Crystal	Case	Functional	Remark	Result
oxygen-vacancy–nitrogen complex near the interface of an amorphous Al2O3 film on amorphous InGaZnO4	5.1 angstroms inside the Al2O3 (amorphous) from interface 2	TASK	one site in one model; a metastable level in HSE06; the defect moves or rebonds away from this site; includes a wider rearrangement of the stack; an unsure charge correction; the same calculation in HSE06 missed its lab check	+3/+2 CTL referenced to the VBM of amorphous InGaZnO4 1.10 eV
oxygen-vacancy–sulfur complex near the interface of an amorphous SiO2 film on amorphous InGaZnO4	6.4 angstroms inside the InGaZnO4 (amorphous) from interface 1	TASK	one site in one model; includes a wider rearrangement of the stack; an unsure charge correction; the same calculation in HSE06 missed its lab check	+4/0 CTL referenced to the VBM of amorphous InGaZnO4 1.03 eV